monoclinic ZrO2 (P21/c) with Y on 6.25% of its metal sites, 1.56% of its O sites vacant as charge compensation and an extra 3.12% vacant without it, zero pressure, one Zr30Y2O61 SQS / DFT (LDA) (remark: not checked against measurements) / min(apc, bpc, cpc) 5.117 Å / middle pseudocubic lattice parameter 5.179 Å / length of the longest pseudocubic cell edge 5.251 Å
antipolar orthorhombic (Pbca) HfO2 doped with 6.25 cat.% Ba, charge-compensated by oxygen vacancies on 3.12% of the O sites, zero pressure, one Hf30Ba2O62 SQS / DFT-r2SCAN (remark: not checked against measurements) / min(apc, bpc, cpc) 5.007 Å / middle pseudocubic lattice parameter 5.127 Å / length of the longest pseudocubic cell edge 5.278 Å
Ti-substituted Hf0.5Zr0.5O2 with the tetragonal P42/nmc structure and an Ti cation fraction of 6.25%, lattice-matched to the polar phase's (111) plane under -1% biaxial strain, own minimum-energy orientation, cation disorder from a single Hf15Zr15Ti2O64 SQS / DFT-PBEsol (remark: not checked against measurements; the tetragonal cell is distorted, and is tetragonal only on average) / min(apc, bpc, cpc) 5.067 Å / middle pseudocubic lattice parameter 5.089 Å / length of the longest pseudocubic cell edge 5.214 Å
zirconium-doped HfO2 in the monoclinic P21/c structure (75% of cation sites, layer-by-layer filling of adjoining cation planes perpendicular to the ferroelectric phase's a axis), Zr24Hf8O64 periodic cell, no epitaxial constraint, relaxed lattice / DFT-r2SCAN / min(apc, bpc, cpc) 5.143 Å / middle pseudocubic lattice parameter 5.215 Å / length of the longest pseudocubic cell edge 5.321 Å
polar Pca2₁ ZrO2 containing Y on 6.25% of cation sites together with compensating O-site vacancies on 1.56% of O sites, lattice-matched to the polar phase's (111) plane under -1% biaxial strain, own minimum-energy orientation, cation disorder from a single Zr30Y2O63 SQS / DFT (LDA) (remark: not checked against measurements) / min(apc, bpc, cpc) 5.022 Å / middle pseudocubic lattice parameter 5.046 Å / length of the longest pseudocubic cell edge 5.194 Å
Hf0.5Zr0.5O2 with the monoclinic P21/c structure, Gd acceptors on 18.8% of the cation sublattice, O-site vacancies (4.69%) providing charge compensation, zero pressure, one Hf13Zr13Gd6O61 SQS / DFT (LDA) (remark: not checked against measurements) / min(apc, bpc, cpc) 5.152 Å / middle pseudocubic lattice parameter 5.182 Å / length of the longest pseudocubic cell edge 5.281 Å
monoclinic (P21/c) Hf0.5Zr0.5O2 with Sr on 3.12% of the cation sites and compensating vacancies on 1.56% of the O sites, clamped to the polar phase's (001) plane at -3% biaxial strain, in its own lowest orientation, one quasi-random Zr16Hf15SrO63 cell / DFT-r2SCAN (remark: not checked against measurements) / min(apc, bpc, cpc) 4.905 Å / middle pseudocubic lattice parameter 5.119 Å / length of the longest pseudocubic cell edge 5.437 Å
ZrO2 with the monoclinic P21/c structure, Lu acceptors on 12.5% of the cation sublattice, O-site vacancies (3.12%) providing charge compensation, zero pressure, one Zr28Lu4O62 SQS / DFT-r2SCAN (remark: not checked against measurements) / min(apc, bpc, cpc) 5.188 Å / middle pseudocubic lattice parameter 5.241 Å / length of the longest pseudocubic cell edge 5.333 Å
zirconium-alloyed HfO2 in the tetragonal P42/nmc structure with the solute occupying 50% of cation positions and filling one by one the adjacent cation layers stacked along the a axis of the polar cell, Hf16Zr16O64 periodic cell, no epitaxial constraint, relaxed lattice / DFT-r2SCAN / min(apc, bpc, cpc) 5.075 Å / middle pseudocubic lattice parameter 5.075 Å / length of the longest pseudocubic cell edge 5.213 Å
P42/nmc tetragonal Hf0.5Zr0.5O2, Y on 6.25% of cation sites, compensating O vacancies on 1.56% of O sites, lattice-matched to the polar phase's (001) plane under +3% biaxial strain, own minimum-energy orientation, cation disorder from a single Hf15Zr15Y2O63 SQS / DFT (LDA) (remark: not checked against measurements; the tetragonal cell is distorted, and is tetragonal only on average) / min(apc, bpc, cpc) 5.014 Å / middle pseudocubic lattice parameter 5.163 Å / length of the longest pseudocubic cell edge 5.363 Å
m-phase HfO2 (P21/c) containing gadolinium at 3.12% and tantalum at 3.12% of all cations, zero pressure, one Hf30GdTaO64 SQS / DFT-HSE06 (remark: not checked against measurements) / min(apc, bpc, cpc) 5.136 Å / middle pseudocubic lattice parameter 5.181 Å / length of the longest pseudocubic cell edge 5.310 Å
antipolar orthorhombic (Pbca) HfO2 with Sc on 6.25% of the cation sites and F on 3.12% of the anion sites, stress-free, one quasi-random Hf30Sc2O62F2 cell / DFT-PBEsol (remark: not checked against measurements) / min(apc, bpc, cpc) 4.990 Å / middle pseudocubic lattice parameter 5.052 Å / length of the longest pseudocubic cell edge 5.215 Å
monoclinic (P21/c) HfO2 with Ti on 18.8% of the cation sites, stress-free, one quasi-random Hf26Ti6O64 cell / DFT (LDA) (remark: not checked against measurements) / min(apc, bpc, cpc) 4.994 Å / middle pseudocubic lattice parameter 5.089 Å / length of the longest pseudocubic cell edge 5.180 Å
P42/nmc tetragonal ZrO2, Sb on 18.8% of cation sites, compensating O vacancies on 4.69% of O sites, zero pressure, one Zr26Sb6O61 SQS / r2SCAN+rVV10 (remark: not checked against measurements; the tetragonal cell is distorted, and is tetragonal only on average) / min(apc, bpc, cpc) 5.137 Å / middle pseudocubic lattice parameter 5.145 Å / length of the longest pseudocubic cell edge 5.244 Å
P42/nmc tetragonal ZrO2, Sc on 6.25% of cation sites, compensating O vacancies on 1.56% of O sites, lattice-matched to the polar phase's (111) plane under -3% biaxial strain, own minimum-energy orientation, cation disorder from a single Zr30Sc2O63 SQS / r2SCAN+rVV10 (remark: not checked against measurements; the tetragonal cell is distorted, and is tetragonal only on average) / min(apc, bpc, cpc) 5.100 Å / middle pseudocubic lattice parameter 5.105 Å / length of the longest pseudocubic cell edge 5.236 Å
P42/nmc tetragonal ZrO2, Gd on 6.25% of cation sites, compensating O vacancies on 1.56% of O sites, lattice-matched to the polar phase's (001) plane under -3% biaxial strain, own minimum-energy orientation, cation disorder from a single Zr30Gd2O63 SQS / DFT-PBEsol (remark: not checked against measurements) / min(apc, bpc, cpc) 4.924 Å / middle pseudocubic lattice parameter 5.104 Å / length of the longest pseudocubic cell edge 5.210 Å
Ti-substituted HfO2 with the tetragonal P42/nmc structure and an Ti cation fraction of 6.25%, lattice-matched to the polar phase's (001) plane under -3% biaxial strain, own minimum-energy orientation, cation disorder from a single Hf30Ti2O64 SQS / DFT (LDA) (remark: not checked against measurements; the tetragonal cell is distorted, and is tetragonal only on average) / min(apc, bpc, cpc) 4.809 Å / middle pseudocubic lattice parameter 5.015 Å / length of the longest pseudocubic cell edge 5.204 Å
polar orthorhombic (Pca21) HfO2 with Ce on 6.25% of the cation sites, lattice-matched to the polar phase's (111) plane under -2% biaxial strain, own minimum-energy orientation, cation disorder from a single Hf30Ce2O64 SQS / DFT (LDA) (remark: not checked against measurements) / min(apc, bpc, cpc) 4.981 Å / middle pseudocubic lattice parameter 4.997 Å / length of the longest pseudocubic cell edge 5.150 Å
tetragonal (P42/nmc) Hf0.5Zr0.5O2 with Lu on 12.5% of the cation sites and Ta on 12.5% of the cation sites, stress-free, one quasi-random Hf12Zr12Lu4Ta4O64 cell / DFT (LDA) (remark: not checked against measurements) / min(apc, bpc, cpc) 5.033 Å / middle pseudocubic lattice parameter 5.046 Å / length of the longest pseudocubic cell edge 5.104 Å
P42/nmc tetragonal HfO2, Y on 6.25% of cation sites, compensating O vacancies on 1.56% of O sites, lattice-matched to the polar phase's (111) plane under +1% biaxial strain, own minimum-energy orientation, cation disorder from a single Hf30Y2O63 SQS / DFT-r2SCAN (remark: not checked against measurements; the tetragonal cell is distorted, and is tetragonal only on average) / min(apc, bpc, cpc) 5.096 Å / middle pseudocubic lattice parameter 5.099 Å / length of the longest pseudocubic cell edge 5.206 Å
polar orthorhombic (Pca21) ZrO2 with Ce on 6.25% of the cation sites, lattice-matched to the polar phase's (001) plane under -1% biaxial strain, own minimum-energy orientation, cation disorder from a single Zr30Ce2O64 SQS / DFT (LDA) (remark: not checked against measurements) / min(apc, bpc, cpc) 4.993 Å / middle pseudocubic lattice parameter 5.097 Å / length of the longest pseudocubic cell edge 5.177 Å
cerium-doped Hf0.5Zr0.5O2, antipolar orthorhombic phase (Pbca), dopant concentration 12.5% of cation sites, zero pressure, one Hf14Zr14Ce4O64 SQS / r2SCAN+rVV10 / min(apc, bpc, cpc) 5.072 Å / middle pseudocubic lattice parameter 5.120 Å / length of the longest pseudocubic cell edge 5.276 Å
tetragonal (P42/nmc) ZrO2 co-doped with 9.38 at.% Al and 9.38 at.% V (cation basis), zero pressure, one Zr26Al3V3O64 SQS / r2SCAN+rVV10 (remark: not checked against measurements; the tetragonal cell is distorted, and is tetragonal only on average) / min(apc, bpc, cpc) 5.020 Å / middle pseudocubic lattice parameter 5.024 Å / length of the longest pseudocubic cell edge 5.255 Å
HfO2 with the monoclinic P21/c structure, Ca acceptors on 3.12% of the cation sublattice, O-site vacancies (1.56%) providing charge compensation, lattice-matched to the polar phase's (001) plane under +1% biaxial strain, own minimum-energy orientation, cation disorder from a single Hf31CaO63 SQS / r2SCAN+rVV10 (remark: not checked against measurements) / min(apc, bpc, cpc) 5.071 Å / middle pseudocubic lattice parameter 5.222 Å / length of the longest pseudocubic cell edge 5.288 Å